Simulation summary

rev-vdW-DF2 gives Ti at the coherent Cu(111)–2 ML h-BN interface (interfacial solute density of one atom per 0.66 nm², 1:1 surface cells in coincidence at 0°, BN side strained by 0.7% and 0.7%) (remark: the same calculation in r2SCAN missed its lab check; an idealized interface, with no sites tried inside the BN; includes a transfer of charge that parted faces wouldn't have) a Rice-Wang change in the work of separation per solute atom (negative if embrittling) (solute on the BN fracture surface) of 4.26 eV.
transition-state theory on PBEsol with r2SCAN+rVV10's prefactor gives an Au adatom on Os(0001) (remark: the same calculation in r2SCAN+rVV10 missed its lab check on barriers) a rate per path of hopping in the easiest direction (25 °C) of 5.1e+09 s⁻¹, a rate per path of hopping in the easiest direction (100 °C) of 1.5e+10 s⁻¹ and a rate per path of hopping in the easiest direction (250 °C) of 5.2e+10 s⁻¹.